1. SrAg2InSn intermetallic (No. 44): DFT (r2SCAN) (remark: metallic, and in good metals electrons carry most of the heat) bulk over shear modulus 3.26, longitudinal sound speed 3.30 km/s, transverse sound speed 1.54 km/s, mean sound speed 1.73 km/s, Debye temperature 175 K, minimum lattice thermal conductivity 0.41 W/(m K)
2. Na4CeDy3S8 (R-3m): r2SCAN shifted to the HSE06 gap refractive index at 589 nm (across c) 2.15, refractive index at 589 nm (along c) 2.04
3. Ba2CoIr3O12 (barium cobalt iridium oxide) (No. 12): r2SCAN+U site moments (Co) -1.12 μB
4. Ce2 O2 Sb1 (No. 139): DFT (r2SCAN) magnetisation 0.17 T, spin polarisation at Fermi level 78 %
5. H2 K1 O2 Rb1 (No. 87): DFT (r2SCAN) energy of formation -1.40 eV/atom
6. Ra2PtScO6 (radium platinum scandium oxide) (No. 225): DFT (r2SCAN) nearest neighbours (Pt–O) 2.01 Å, nearest neighbours (Sc–O) 2.12 Å, nearest neighbours (Ra–O) 2.92 Å
7. Sr3Pd3Sb (Cmcm): DFT (r2SCAN) electrons per atom (filled shells, Pd 4d) 9.6, band centre from the Fermi level (filled shells, Pd 4d) -2.80 eV, electrons per atom (filled shells, Sb 5s) 1.7, band centre from the Fermi level (filled shells, Sb 5s) -9.61 eV, electrons per atom (filled shells, Sb 5p) 4.1, band centre from the Fermi level (filled shells, Sb 5p) -2.97 eV
8. Sc3PtAl3Sn2 intermetallic (No. 189): DFT (r2SCAN) states at Fermi level with spin-orbit coupling 0.53 per eV per atom
9. BaSr2Al5 intermetallic (No. 194): DFT (r2SCAN) energy of formation -0.31 eV/atom
10. K2SbCl5 (P21/c): hybrid DFT (HSE06) calculated least direct gap 4.24 eV, calculated band gap with spin-orbit coupling 4.14 eV, calculated least direct gap with spin-orbit coupling 4.16 eV
11. Sb2 Si1 Te4 (No. 166): hybrid DFT (HSE06) calculated least direct gap 0.44 eV, calculated band gap with spin-orbit coupling 0.09 eV, calculated least direct gap with spin-orbit coupling 0.09 eV
12. Cd1 La2 O2 Se2 (No. 137): DFT (r2SCAN) electrons per atom (filled shells, O 2p) 4.7, band centre from the valence band top (filled shells, O 2p) -2.68 eV, electrons per atom (filled shells, Se 4p) 5.0, band centre from the valence band top (filled shells, Se 4p) -1.59 eV
13. Pt3AuB (platinum gold boride) (No. 12): DFT (r2SCAN) energy of formation -0.21 eV/atom
14. K3LiZr2Te6 (C2/m): r2SCAN+rVV10 quadrupole coupling size (Zr) 3.23 MHz, highest NQR line (Zr) 0.966 MHz
15. Ca3Pd5Zn2 intermetallic (No. 127): DFT (r2SCAN) states at the Fermi level 0.40 per eV per atom
16. BiP (bismuth phosphide) (No. 12): r2SCAN+rVV10 mean Bader charge (Bi) 0.25 e, mean Bader charge (P) -0.25 e